Calculated properties

[MGGAC] Sc3 Si2 Sn3 (space group P-62m), +5.4% [1-100]/[11-20] shear strain: density of states N(E) averaged over approximately EF ± 0.2 eV = 0.421 states/eV per atom
[OFR2] Co7 Zr1 (space group Fm-3m), in the ZrIr7 lattice: density of states N(E) averaged over approximately EF ± 0.2 eV = 0.634 states/eV per atom, spin polarisation near the Fermi level = -60.44 %, maximum atom-resolved spin moment = 1.999 Bohr magnetons
[r2SCAN] titanium monosilicide (space group Cmmm): mean atomic volume = 14 Å³ per atom
[PBEsol] MoCr8 (space group I4/mmm): mean atomic volume = 12 Å³ per atom